Simulation summary

| Crystal | Space group | System | Theory | Remark | Result |
|---|---|---|---|---|---|
| LiMo3O4(PO4)3 | P-1 | (001) surface, ending in O over O | r²SCAN+U | - | surface energy per unit area 0.59 J m-2 |
| Al$_{2.5}$B$_{1.5}$C$_3$ | #166 | randomly substituted solid solution | r2SCAN meta-GGA | The cell didn't keep the structure that is given, since its atoms moved up to 1.0 Å from their sites, so its values are those of a distorted form | cell volume per atom 9.8 Å³/atom |
| CdZn3O4 | Pmn21 | Li on Zn's site, site 4b at 0.25 0.34 0.5, in the growth that favours it most | r²SCAN with HSE06 band edges | - | E$_f$(q = +1, E$_F$ = E$_{VBM}$) 2.08 eV; E$_f$(q = 0, E$_F$ = E$_{VBM}$) 1.90 eV; E$_f$(q = -1, E$_F$ = E$_{VBM}$) 2.04 eV |
| Sr$_2$CuO$_2$Br | #166 | Br vacancy defect ($\mathrm{v_{Br}}$) | r²SCAN with HSE06 band edges | - | FWHM at 300 K of the luminescence from hole capture by a centre of charge 0 0.47 eV |
| ordered Mg$_{0.5}$Cd$_{0.5}$Te | #156 | Li atom occupying a Mg lattice site ($\mathrm{Li_{Mg}}$) | HSE06 hybrid DFT | - | (0/-) level relative to the valence band maximum 0.15 eV; (0/-) level's depth below the conduction band minimum 2.07 eV |
| Rb$_2$ZnH$_4$ | #62 | Li atom occupying a Zn lattice site ($\mathrm{Li_{Zn}}$) | r²SCAN with HSE06 band edges | - | ZPL energy for electron capture by the 0 charge state 2.97 eV; relaxation energy for electron capture in charge state 0 2.70 eV; mean phonon energy ħω for electron capture at q = 0 49 meV; HR factor S, lower limit (e⁻ capture, charge state 0) 55.7; classical ΔE$_b$ for nonradiative electron capture at charge 0 0.01 eV |
| HfZrO4 | Pc | La on Zr's site next to Y on Hf's site, an ordered alloy | HSE06 hybrid DFT | the host may rearrange around La_Zr–Y_Hf(+2); the host may rearrange around La_Zr(+1); the host may rearrange around Y_Hf(+1) | binding energy E$_b$ (energy cost of separating the pair) for $\mathrm{La_{Zr}}^{•}$ + $\mathrm{Y_{Hf}}^{•}$ -> ($\mathrm{La_{Zr}}$–$\mathrm{Y_{Hf}}$)$^{••}$ 0.84 eV |
| β-Li3TaO4 | C2/c | Mn on Li's site, site 8f at 0.18 0.38 0.36 | r²SCAN with HSE06 band edges | - | (3+/2+) level relative to the valence band maximum 2.19 eV; (3+/2+) level's depth below the conduction band minimum 4.02 eV; (2+/+) level relative to the valence band maximum 2.98 eV; (2+/+) level's depth below the conduction band minimum 3.23 eV; (+/0) level relative to the valence band maximum 5.00 eV; (+/0) level's depth below the conduction band minimum 1.21 eV |
| AlN | P42/mnm | N on Al's site | HSE06 hybrid DFT | - | (-/2-) level relative to the valence band maximum 3.11 eV; (-/2-) level's depth below the conduction band minimum 2.10 eV; (2-/3-) level relative to the valence band maximum 4.11 eV; (2-/3-) level's depth below the conduction band minimum 1.10 eV; (3-/4-) level relative to the valence band maximum 4.26 eV; (3-/4-) level's depth below the conduction band minimum 0.95 eV |
| BaPdAs (0001) | #187 | top layer half a plane of Ba, then PdAs | r²SCAN+rVV10 | - | surface energy per unit area 1.12 J m-2 |
| ordered Ca$_3$SbAs$_{0.5}$P$_{0.5}$ | #14 | Fe atom occupying a Ca lattice site ($\mathrm{Fe_{Ca}}$), 4e site at (0.37, 0.05, 0.25), most favorable growth conditions for the defect | r²SCAN+rVV10 with HSE06 band edges | - | E$_{form}$ (E$_F$ at midgap) 2.01 eV |
| Sr$_2$SnO$_4$ | #64 | - | r2SCAN meta-GGA | - | formation enthalpy -2.64 eV atom⁻¹ |
| TaPt$_2$ (001) | #63 | top layer TaPt$_2$, then TaPt$_2$ | r2SCAN meta-GGA | - | work function 4.96 eV |
| GaN | - | vacancy–Sc defect pair ($\mathrm{v_{Ga}}$–$\mathrm{Sc_{Ga}}$) | HSE06 hybrid DFT | Sc_Ga–v_Ga can rearrange into a lower defect; another spin is within 0.1 eV | total magnetization for charge state q = +1 0 μB; total magnetization for charge state q = 0 3 μB |
| La$_3$Co$_2$Al$_3$ (001) | #12 | top layer half a plane of Al, then La | r2SCAN meta-GGA | - | work function 3.09 eV |
| RuPS | #14 | Cl atom occupying a S lattice site ($\mathrm{Cl_{S}}$) | r²SCAN with HSE06 band edges | - | FWHM at 300 K of the luminescence from hole capture by a centre of charge 0 0.25 eV |
| NaDySe$_2$ | #166 | Dy vacancy defect ($\mathrm{v_{Dy}}$) | HSE06 hybrid DFT | 4f levels left out | (-/3-) level relative to the valence band maximum 1.06 eV; (-/3-) level's depth below the conduction band minimum 1.55 eV |
| V$_x$Pd$_{1-x}$F$_3$ (x = 0.5) | #15 | randomly substituted solid solution | r²SCAN+U | - | cell volume per atom 12.8 Å³/atom |
| Gd0.75Y0.25VO3 | Pnma | random alloy | r²SCAN+U | - | average nearest-neighbor distance d(Gd–O) 2.45 angstrom; average nearest-neighbor distance d(Y–O) 2.43 angstrom |
| Hf0.743Zr0.257S2 | P-3m1 | random alloy | HSE06 hybrid DFT | - | calculated E$_g$^SOC 1.78 eV; lowest direct bandgap E$_g$^dir at the computed k-points 2.68 eV; calculated bowing constant of the band gap 0.12 eV |
| double perovskite Ca$_2$FeReO$_6$ (001) | - | top layer Ca$_2$O$_2$, then 2 O and, on the other side, top layer 2 O, then FeRe | r2SCAN meta-GGA | - | average surface formation energy 1.30 J m-2; mean surface stress (f$_{xx}$ + f$_{yy}$)/2 (tension positive) 0.7 N/m |
| V$_3$Au$_2$ (103) | #139 | top layer half a plane of V, then V and Au | r2SCAN meta-GGA | - | on-site magnetic moment μ of the outermost V atoms 1.57 μB |
| Ti(CO$_3$)$_2$ (011) | #14 | top layer O (out of CO), then C (out of CO) and O | r2SCAN meta-GGA | - | surface energy per unit area 0.58 J m-2 |
| GdBr₂Cl | C2/m | - | HSE06 hybrid DFT | - | calculated monolayer bandgap E$_g$ 5.42 eV |
| Ba2ZrS4 | I4/mmm | S migration by the interstitial mechanism, path: the easiest that leads in all three directions | r²SCAN+rVV10 on a learned potential's paths | - | migration energy for three-dimensional diffusion 0.78 eV |
| YVO4 | I41/amd | (100) surface, ending in O over YVO2 | r2SCAN meta-GGA | - | occupied surface-state energy relative to the VBM 0.36 eV; directionally averaged tensile surface stress 1.4 N/m |
| Nd2CoMnO6 | P21/c | (010) surface, ending in O over O and Nd, from the bulk band edges | r²SCAN+U | 4f levels left out | electron affinity χ 4.25 eV |
| sulvanite Cu$_3$NbS$_4$ (100) | #215 | top layer half a plane of Cu, then 2 S | r2SCAN meta-GGA | - | depth of empty surface states below the conduction band minimum 0.24 eV; directionally averaged tensile surface stress -0.1 N/m |
| orthorhombic perovskite KCdF$_3$ (001) | - | top layer 2 F, then F | r2SCAN meta-GGA | - | directionally averaged tensile surface stress 0.5 N/m |
| Ti$_3$Ni$_4$Zn (10$\bar{1}$1) | #166 | top layer half a plane of Zn, then Ni | r2SCAN meta-GGA | - | directionally averaged tensile surface stress 2.1 N/m |
| tetragonal Mo5Si3 | I4/mcm | (110) surface, ending in half a plane of Si over 2 Mo | r2SCAN meta-GGA | - | outward displacement of the outermost Si atoms relative to the slab centre -0.07 angstrom |
| B19 VPt | - | neutral Pt vacancy defect ($\mathrm{Va_{Pt}}$), platinum chemical potential at its upper limit | r2SCAN meta-GGA | - | unrelaxed defect formation energy 3.61 eV; total magnetic moment change ΔM 0.0 μB |